- second transition state in the aqueous cleavage of the Si-B bond of SiF3-BH3⁻ (a cluster model of boron-doped silicon) by OH⁻, 3 further explicit waters, etchant at 1 mol/L, associative path; at this point: H transfer: B3LYP-D4/C-PCM (remark: continuum solvation is poor at so high a charge) Si-B distance (bond to the leaving group) 2.052 Å, magnitude of the imaginary frequency 1393 cm-1